DFT results

According to r2SCAN-L, cubic Ti3GaC (#221) has a V/N of 14.3 Å³/atom.

According to PET-MAD-S 1.6 (machine-learned potential), orthorhombic BaTi2O5 (#62) (uniaxial strain ε = -0.8% along [010]) has an E(ε) − E(0) of 0.380 meV per atom and an axial stress under uniaxial loading (tensile positive) of -1.123 GPa.

At the DFT (r2SCAN) level, rhombohedral SrCrF6 (#166) shows a largest on-site spin moment of 2.020 μ_B.

According to SevenNet-l3i5 (machine-learned potential), tetragonal CuZr2Sb3 (#115) (+2% (001) biaxial strain) has an E(ε) − E(0) of 3.343 meV per atom and an average in-plane stress (tensile positive) of 0.730 GPa.

According to PET-MAD-S 1.6 (machine-learned potential), elpasolite Cs2AgBiBr6 (4.5 GPa) has a V/N of 31.9 Å³/atom.

According to hybrid DFT (HSE06), Ca3Ag2Ga (P4/mmm) has a calculated bandgap of 0.00 eV.

At the r2SCAN+D3(BJ) level, triclinic C6H16O14 (#2) (2 GPa) shows a hole effective mass m_h* harmonically averaged over directions of 1.811 m₀.

According to hybrid DFT (HSE06), rhombohedral RuBi6O12 (#148) has a net magnetization of 0.11 μ_B/atom.